DFT results

Calculations on a (100) slab of AgBaSb (about 7 Å thick (on the ordered crystal's own axes), with Li for the outermost Ag) with HSE06 hybrid DFT yield a calculated band gap of 0.00 eV. Calculations on the point defect As_S in a sheet of SnSSe (1 in 12) with HSE12 yield an electron affinity of 5.49 eV. Calculations on tetragonal Au6Si (space group P4/mmm) with r2SCAN+D4 yield a density of states N(E) averaged over approximately EF ± 0.4 eV of 0.302 states/eV per atom. With HSE06 hybrid DFT, we obtain for the point defect Sr_Ba in double perovskite TaInBa2O6 (1 in 8) a calculated maximum bandgap in the neighbourhood of the Fermi energy of 5.956 eV and a calculated energy separation between the highest filled and lowest empty states of 5.956 eV. With r2SCAN meta-GGA, we obtain for hexagonal BiCo3La3 (space group P63/m) a mean atomic volume of 25.5 A^3/atom. With HSE06 hybrid DFT, we obtain for a (11-20)-oriented rhombohedral Sn2Pd4ScY surface (space group R-3m) (9.3 Å film) a density of states N(E) averaged over approximately EF ± 0.2 eV of 0.464 states/eV per atom. Calculations on orthorhombic Rb4CsBr5 (space group Immm) with HISS yield a calculated maximum bandgap in the neighbourhood of the Fermi energy of 5.938 eV and a calculated energy separation between the highest filled and lowest empty states of 5.938 eV. With GGA-PBEsol, we obtain for Hg substituting for Ag in Mg3La4Ag (space group P4/mmm) (1 in 4) a density of states N(E) averaged over approximately EF ± 0.4 eV of 1.030 states/eV per atom. Calculations on TaRuCu2 (space group I4/mmm) with GGA-PBEsol yield a density of states N(E) averaged over approximately EF ± 0.2 eV of 0.394 states/eV per atom, a Fermi velocity averaged over the Fermi surface of 4.434 10⁵ m/s, a polycrystalline shear modulus in the Voigt-Reuss-Hill approximation of 76.97 GPa, a modulus of elasticity (Hill average) of 207.5 GPa, a second-order elastic constant C11 of 309.3 GPa and a second-order elastic constant C12 of 242.2 GPa. With MACE-MPA-0 (machine-learned potential), we obtain for a neutral Ag vacancy (14-fold site) in SrAg8Ga4 (space group C2/m) (26-atom cell, from the pure elements) a formation energy E_f of 0.49 eV. Calculations on monoclinic Ge4Si3C (space group Cm) with SG4 yield a density of states N(E) averaged over approximately EF ± 0.4 eV of 0.087 states/eV per atom. With GGA-PBEsol, we obtain for CrRh5 (space group P-62m) a second-order elastic constant C33 of 552.0 GPa, a second-order elastic constant C44 of 99.76 GPa, a ν_VRH of 0.307, a vL (polycrystal) of 6.290 km/s, a polycrystalline transverse sound velocity of 3.319 km/s and a ΘD (elastic) of 468.2 K. Calculations on a (001)-oriented monoclinic CuCo6 surface (space group C2/m) (7.3 Å film) with PBEsol+SOC yield a WF of 4.55 eV. Calculations on a (11-20) film of MgScIr2Ga2 (about 9 Å thick, with Ge for the outermost Ga) with GGA-PBEsol yield a mean distance to the closest neighbouring atom of 2.585 angstrom, a thickness between the outermost atoms of 7.037 angstrom and a minimum distance d_min from a substitution site to any atom in the rest of the slab of 2.483 angstrom. With GGA-PBEsol, we obtain for Co8Fe4Si3Ge (space group P4/mmm) (remark: doubtful: the cells may differ in a second way, such as a distortion that only some of them made, so their differences needn't come from the stated change) a net magnetic moment μ of 1.16 μB/atom. Calculations on ScNi2Sb (space group P63/mmc) with GGA-PBEsol yield a second-order elastic constant C33 of 192.4 GPa, a second-order elastic constant C44 of 66.84 GPa, a ν_VRH of 0.296, a vL (polycrystal) of 5.450 km/s, a polycrystalline transverse sound velocity of 2.934 km/s and a ΘD (elastic) of 392.2 K.